compound	space group	system	theory	remark	result
Zr2VCN2	Imm2	(010) surface plane, 9.0 Å thick film	AM05	doubtful: it includes the strain energy of another functional's geometry	surface formation energy 1.40 J m-2
Y2Pd9Te	P4/mmm	Sc substituting for Y, 1 in 4	DFT (r2SCAN)	-	near-Fermi-level density of states (DOS, window half-width ≈ 0.4 eV) 0.463 states/eV per atom
Sc5Te8	C2/m	P_Te (site 2 of 3), 1/16 substitution	OFR2	-	near-Fermi-level density of states (DOS, window half-width ≈ 0.4 eV) 0.385 states/eV per atom
ScInF4	P-1	Ti_Sc, 1/6 substitution	DFT (PBEsol)	doubtful: it relaxed to a cell whose proportions differ from the given one's by over 8%	net spin magnetisation per cell 1 Bohr magnetons; max. atomic spin moment ms 0.715 Bohr magnetons
Ra2ScCuO4	P4/mmm	-	DFT (r2SCAN)	-	calculated maximum bandgap in the neighbourhood of the Fermi energy 2.616 eV; calculated energy of the lowest unoccupied state relative to the highest occupied state 2.616 eV
Zr5In2Sn	I4/mcm	Ge_In, 1/8 substitution	DFT-LDA	-	near-Fermi-level density of states (DOS, window half-width ≈ 0.4 eV) 1.111 states/eV per atom
MgZrPd2	Fm-3m	(110) surface plane, 4.6 Å thick film	mBEEF	-	surface formation energy 1.33 J m-2
TaIrNiZn	I-4m2	Cu_Ir, 1/8 substitution	hybrid DFT (HSE06)	-	near-Fermi-level density of states (DOS, window half-width ≈ 0.4 eV) 0.272 states/eV per atom
Sr2ZrO4	Pbam	-	hybrid DFT (HSE06)	-	a 6.036 Å; unit-cell parameter b 10.26 Å; lattice parameter c 3.370 Å; calculated density 5.257 g/cc; avg. NN distance rNN 2.214 Å; closest atom–atom distance 2.062 Å
CaMgGa2	P4/mmm	Sn_Ga, 1/16 substitution	hybrid DFT (HSE06)	-	near-Fermi-level density of states (DOS, window half-width ≈ 0.4 eV) 0.298 states/eV per atom
Pd2AsTe	P-6m2	(11-20) surface plane, 9.9 Å thick film	hybrid DFT (HSE06)	-	electron work function 4.92 eV
AlInN2	P3m1	-	PET-MAD-S 1.6 (machine-learned potential)	-	volume 12.9 A^3/atom
K2NbCl2Br4	C2/m	(001) surface plane, 5.9 Å thick film	DFT (PBEsol)	-	electron work function 4.20 eV
InHS	P-1	neutral V_H, 24-atom host supercell, chemical potentials taken from the elemental phases	vdW-DF-cx	doubtful: it includes the strain energy of another functional's geometry	energy of formation 2.35 eV
braggite PdPt3S4	-	neutral Pd_S, 32-atom host supercell, chemical potentials taken from the elemental phases	r²SCAN+SOC	-	energy of formation 2.84 eV
CaNi2Ga	P63/mmc	(11-20) surface plane, 10.2 Å thick film	DFT-LDA	doubtful	near-Fermi-level density of states (DOS, window half-width ≈ 0.2 eV) 0.780 states/eV per atom